Computed values

Hf2BeSi [Amm2] by DFT-r2SCAN => magnetization M 0.00 Bohr magnetons per atom